{"formula": "La2AgF8", "sg": "C2/m", "xc": "optB88-vdW", "mean density of states in a window of roughly ±0.4 eV centred on E_F [states/eV per atom]": 0.251}
{"formula": "wurtzite boron nitride", "case": "+2.4% [11-20] uniaxial strain, lateral dimensions fixed", "xc": "HSE06", "theoretical energy gap [eV]": 6.54, "expt.": "unstrained BN (phase not stated): band gap = 6.4 eV (300 K, indirect)"}
{"formula": "F2K3N4Rb", "sg": "Cm", "case": "at a pressure of 10 GPa", "xc": "r²SCAN", "a [Å]": 14.10, "cell parameter along the b axis [Å]": 3.256, "lattice constant c [Å]": 6.673, "density [g/cm3]": 3.249, "⟨d_NN⟩ [Å]": 1.976, "min. Rb–1NN distance [Å]": 2.619}
{"formula": "Y2AgHgGa4Al2", "sg": "C222", "xc": "r²SCAN", "mean density of states in a window of roughly ±0.4 eV centred on E_F [states/eV per atom]": 0.257, "Γ-point frequency of the computational cell's topmost phonon branch [1/cm]": 298.1, "mixing energy relative to YAgGa2Al and YHgGa2Al in the I-4m2 structure [meV/atom]": -11.20}
{"formula": "Ca2AuAs", "sg": "Fm-3m", "xc": "vdW-DF", "heat of formation [eV atom⁻¹]": -1.10}
{"formula": "AgAlCu4", "sg": "F-43m", "xc": "PET-OMAD-S (machine-learned potential)", "remark": "without LO-TO splitting", "highest phonon wavenumber at q = 0 (without LO–TO splitting) [1/cm]": 359}
{"formula": "Lu2N", "sg": "P-3m1", "case": "with the lattice vectors of Y2N", "xc": "PBEsol", "mean density of states in a window of roughly ±0.2 eV centred on E_F [states/eV per atom]": 0.952, "average Fermi velocity [10⁵ m/s]": 2.940, "direction-averaged ω_p [eV]": 3.507, "ħω_p,ab [eV]": 3.761, "c-axis Drude plasma frequency [eV]": 2.934, "ρ_0λ averaged over transport directions [10⁻¹⁶ Ω m²]": 13.87}
{"formula": "cadmium telluride", "case": "+1.5% shear deformation between [110] and [001]", "xc": "sX-LDA", "theoretical minimum direct energy gap [eV]": 1.139, "expt.": "unstrained CdTe (F-43m): band gap = 1.44 eV (298 K)"}
{"formula": "Ir2Ru", "sg": "Immm", "xc": "PET-OMAD-S (machine-learned potential)", "mean atomic volume [Å3/atom]": 13.8}
{"formula": "In6PSb5", "sg": "Pmm2", "xc": "HSE06", "theoretical energy gap [eV]": 0.16}
{"formula": "CaF8Y2", "sg": "C2/m", "xc": "r²SCAN+D3(BJ)", "remark": "without LO-TO splitting", "highest phonon wavenumber at q = 0 (without LO–TO splitting) [1/cm]": 537}
{"formula": "AgCdCl3", "sg": "P-31m", "xc": "PBEsol", "bulk modulus [GPa]": 23}